crystal  system  theory  midgap formation energy [eV]
orthorhombic bismuth triborate  O self-interstitial (O_i), defect formation energy minimized over growth conditions  r²SCAN with HSE06 band edges  4.20